Computed values

crystal	space group	system	theory	remark	result
Al in place of one Co atom 0.2 Å below the Al/Co-terminated CoAl(110) surface	-	-	BEEF-vdW on rescaled rev-vdW-DF2 geometries	the same calculation in rev-vdW-DF2 missed its lab check on pure metals	E_sub (Al from Al(s), Co to FM Co(s)) 0.01 eV; segregation energy E_seg with respect to the same type of site at a depth of 4.1 Å (negative if this site is favoured) -1.70 eV
Pt_Cu in CuAl₂(001) (θ phase, Al-terminated, site depth 1.0 Å)	-	-	BEEF-vdW on rescaled rev-vdW-DF2 geometries	the same calculation in rev-vdW-DF2 missed its lab check on pure metals	energy to replace one copper atom with platinum using the elemental solids as reservoirs -1.96 eV; segregation energy E_seg with respect to the same type of site at a depth of 3.5 Å (negative if this site is favoured) -0.23 eV
clean InN(101̄0) surface	-	reaction Mg (adatom) + In (top layer) → Mg (top layer) + In (adatom) (an adatom's exchange into the top layer), 1.61 nm² supercell	HSE06-D3(BJ)//r2SCAN+rVV10	not checked against measurements	barrier height 0.82 eV; reverse activation energy from an intermediate 1.80 eV
pristine anatase TiO₂(101)	-	ligand transfer O* + NbF5 → O-NbF4* + F*, which hands F to a top Ti atom (originally bonded to 5 O), 1.55 nm² supercell	RPBE//r2SCAN+rVV10	not checked against measurements; a higher saddle may lie on the way	Ea from the adsorbed state 0.39 eV; saddle-point energy relative to the separated reactants -0.21 eV; barrier height for the reverse reaction 0.14 eV
beta-Ga₂O₃	C2/m	lithium interstitial defect (Liᵢ), q = +1, n_def = 1 × 10²⁰ cm⁻³, no scattering by free carriers	r2SCAN + T-matrix and Boltzmann transport	this method missed its lab check on dopants that give free carriers; the defect's scattering is probably a little low; the longest shear waves are probably too slow	average phonon-defect scattering rate at 1 THz 0.24 ns⁻¹
one Au atom on free-standing monolayer 1H-MoS2 with one S vacancy in the upper face, at 4% biaxial tension	-	where it lands from above	r2SCAN+rVV10	this method missed its lab check	z − z_mid, with z_mid the mid-plane of the sheet 1.79 Å
gaseous GaMe(NiPr2)	-	name: (diisopropylamido)(methyl)gallium	binary-encounter-Bethe (BEB) theory on Hartree-Fock orbitals with an ωB97M-V threshold	not checked against measurements	total electron ionization (EI) cross-section maximum 24.0 Å²; electron energy E_max at peak ionization cross section 75 eV
the reaction SiHBr* → SiBr* + H* on Mo(321)	-	-	rev-vdW-DF2	this method missed its lab check; the path may rise further; only an estimate, as no saddle converged; the top lies below the separated reactants or products	activation energy from the adsorbed reactant 0.12 eV
CoSi₂	Fm3̄m	silicon self-interstitial (Siᵢ), displacing one Co atom from its lattice site	RPBE + dilute-defect thermodynamics	not checked against measurements	low-temperature effective formation energy at exact stoichiometry 1.24 eV
2H-WS2 (P63/mmc) with V on 2% of the W sites (3.7×10²⁰ cm⁻³)	-	bulk layered crystal, periodic array of neutral dopants, at the undoped r2SCAN+rVV10 lattice, no spin-orbit coupling	LAK on r2SCAN+rVV10 geometries	not checked against measurements	distance of EF below the VB edge (undoped host, equal number of holes, jellium countercharge) 0.277 eV
adsorbed NH₂ on the Si₀.₅Ge₀.₅(100)-2×1 surface with singly H-terminated dimers (one H per dimer atom)	-	molecular adsorption, coverage 0.82 nm⁻²	rev-vdW-DF2//r2SCAN+rVV10	not checked against measurements; one random arrangement of the alloy; a bond of the surface opens	adsorbate binding energy Eb (more negative = stronger binding) -2.02 eV
bixbyite In2O3	Ia-3	vacancy of In, charge -2, spin 1/2, on the In site with 6 O at a mean 2.19 Å, about C1 symmetry, nucleus: In with 6 O at 2.13 to 2.23 Å, 4.71 Å from the atom with the most spin	DD-PBE0 on HSE06 geometries	this charge is never the stable one	¹¹⁵In nuclear quadrupole coupling constant -100 MHz; net unpaired spin inside the atomic Voronoi polyhedron 0.000 electrons
gaseous AlCpH2⁻	-	doublet, rearranged, anion of: (cyclopentadienyl)dihydridoaluminium	ωB97X-D3(BJ)	the ion is at best metastable	energy of zero-point vibrations 2.585 eV
tetragonal PbTiO3	P4mm	interstitial Cl	DD-RSH-CAM	a lower state may be missing; the guest may have taken a host atom's site; this method missed its lab check	ε(−/+) − Ev 1.50 eV; Ec − ε(−/+) 2.38 eV
Pca2₁ Hf₀.₅Zr₀.₅O₂ with 12.5% Nb on cation sites and 6.25% N on anion sites	-	unstressed, one Hf₁₄Zr₁₄Nb₄O₆₀N₄ special quasi-random structure, single-domain, long axis labelled 1, positive 3 along the polarization relative to the fluorite parent phase	GGA-PBEsol	not checked against measurements	33 component of the piezoelectric strain tensor d -1.4 pm/V; 31 component of the piezoelectric strain tensor d -3.6 pm/V; 32 component of the piezoelectric strain tensor d -2.6 pm/V; 15 component of the piezoelectric strain tensor d -4.3 pm/V; 24 component of the piezoelectric strain tensor d 9.6 pm/V; d33,f piezo coefficient of a clamped thin film (c-axis direction) -3.34 pm/V
the gas-phase dissociative ionization e⁻ + TiCl3(NHtBu) → TiCl2(NHtBu)⁺ (rearranged) + Cl + 2 e⁻	-	-	PBE0-D3(BJ)//ωB97X-D3(BJ)	not checked against measurements	Eth (thermochemical, 0 K) 11.41 eV